GePdTe₄ (space group P2/m, monoclinic) by r2SCAN+rVV10 => mean atomic volume 26 Å^3/atom